- nickel(IV) fluoride (space group P-1), oxygen substitutional on fluorine (OF) (3-fold site), 1 in 28: rVV10 (remark: doubtful: it relaxed to a cell whose proportions differ from the given one's by over 8%) M_tot per cell 15 μ_B, largest local magnetic moment (spin contribution) 1.751 μ_B
- MgZnSnO4 (space group Imma), neutral Mg-on-Sn antisite, 28-atom cell: DFT (r2SCAN) M_tot per cell 2 μ_B, largest local magnetic moment (spin contribution) 0.284 μ_B
- NiSiO3 (space group C2/c), neutral O vacancy (site 3 of 3), 40-atom cell: r2SCAN+rVV10 M_tot per cell 16 μ_B, largest local magnetic moment (spin contribution) 1.717 μ_B
- BeHgZnS3 (space group Imm2), phosphorus substitutional on sulfur (PS) (next to 2 Be), 1 in 15: DFT (r2SCAN) M_tot per cell 1 μ_B, largest local magnetic moment (spin contribution) 0.224 μ_B
- Sc2Co12P7 (space group P-6), neutral scandium vacancy (VSc) (12-fold site), 42-atom cell: DFT (PBEsol) M_tot per cell 6.905 μ_B, largest local magnetic moment (spin contribution) 0.638 μ_B
- Bi4V2O11 (space group P-1), tungsten substitutional on vanadium (W_V), 1 in 4: DFT (LDA) M_tot per cell 0.998 μ_B
- NaCaClBr2 (space group Cmcm), neutral bromine vacancy (VBr), 30-atom cell: r2SCAN+D4 M_tot per cell 1 μ_B, largest local magnetic moment (spin contribution) 0.085 μ_B
- InAlPSb (space group Cm), neutral phosphorus vacancy (VP) (site 2 of 4), 32-atom cell: DFT (PBEsol) (remark: doubtful) M_tot per cell 0.444 μ_B, largest local magnetic moment (spin contribution) 0.076 μ_B
- α-gallium sesquioxide (space group R-3c), selenium substitutional on gallium (SeGa), 1 in 16: DFT (r2SCAN) M_tot per cell 1 μ_B, largest local magnetic moment (spin contribution) 0.312 μ_B
- Co3Se4O10Cl2 (space group C2/m), gallium substitutional on cobalt (GaCo) (site 1 of 2), 1 in 6: DFT (PBEsol) M_tot per cell 14 μ_B, largest local magnetic moment (spin contribution) 2.453 μ_B
- Mg3Cd3S2Se4 (space group Cm), antimony substitutional on selenium (SbSe) (site 2 of 4), 1 in 12: DFT (PBEsol) M_tot per cell 1 μ_B, largest local magnetic moment (spin contribution) 0.284 μ_B
- Rb2CuVS4 (space group Fddd), titanium substitutional on vanadium (Ti_V), 1 in 4: DFT (r2SCAN) M_tot per cell 0.985 μ_B, largest local magnetic moment (spin contribution) 0.152 μ_B
- germanium disulphide (space group Fdd2), cobalt substitutional on germanium (CoGe) (site 1 of 2), 1 in 12: DFT (LDA) M_tot per cell 1.014 μ_B, largest local magnetic moment (spin contribution) 0.724 μ_B
- Cu2CdSnTe4 (space group I-42m), Fe substituting for Cu, 12.5% Fe: optPBE-vdW (remark: doubtful: the moment doesn't fit the electron count, so bands are partly filled on this k-mesh) M_tot per cell 3.163 μ_B, largest local magnetic moment (spin contribution) 2.840 μ_B
- KH3Cu2P2O8F2 (space group C2/m), neutral oxygen vacancy (VO) (site 3 of 3), 36-atom cell: r2SCAN+D3(BJ)-ATM M_tot per cell 4 μ_B, largest local magnetic moment (spin contribution) 0.752 μ_B
- inverse spinel nickel gallium oxide (space group Imma), phosphorus substitutional on oxygen (PO) (next to 3 Ga and 1 Ni), 1 in 16: WC (remark: not the ground state) M_tot per cell 7 μ_B, largest local magnetic moment (spin contribution) 1.569 μ_B
- YAgSSe (space group P21), arsenic substitutional on selenium (AsSe), 1 in 8: DFT (r2SCAN) (remark: doubtful) M_tot per cell 0.926 μ_B
- InAl5Sb6 (space group P3m1), lead substitutional on indium (PbIn), 1 in 4: vdW-DF2 (remark: doubtful: the moment doesn't fit the electron count, so bands are partly filled on this k-mesh) M_tot per cell 0.561 μ_B, largest local magnetic moment (spin contribution) 0.061 μ_B
- BaCu4O4 (space group P4/nbm), Rb substituting for Ba, 1 in 4: hybrid DFT (HSE06) M_tot per cell 9 μ_B, largest local magnetic moment (spin contribution) 0.459 μ_B
- Co2AsO4Cl (space group P21/m), molybdenum substitutional on arsenic (MoAs), 1 in 4: DFT (PBEsol) M_tot per cell 23 μ_B, largest local magnetic moment (spin contribution) 2.429 μ_B
- lithium manganese(II) phosphate (space group Cmcm), neutral oxygen vacancy (VO) (3-fold site), 28-atom cell: DFT (r2SCAN) (remark: not the ground state) M_tot per cell 20 μ_B, largest local magnetic moment (spin contribution) 4.402 μ_B
- sodium hydroselenide (space group Ama2), arsenic substitutional on selenium (AsSe), 1 in 16: DFT (r2SCAN) M_tot per cell 1 μ_B
- Co2AgCu2 (space group R-3m), magnesium substitutional on silver (MgAg), 1 in 7: DFT (r2SCAN) (remark: doubtful) M_tot per cell 25.75 μ_B
- KMgBi (space group P4/nmm), neutral magnesium vacancy (VMg), 24-atom cell: DFT (r2SCAN) (remark: doubtful: the moment doesn't fit the electron count, so bands are partly filled on this k-mesh) M_tot per cell 0.848 μ_B, largest local magnetic moment (spin contribution) 0.110 μ_B